Calculated properties

According to optB88-vdW, a (0001) film of Fe (about 10 Å thick, with Co for the outermost Fe) (remark: doubtful) has a net moment of 0.7 μB per atom.
According to AM05, Mn2PAs (Pmc21) has a net moment of 0.7 μB per atom.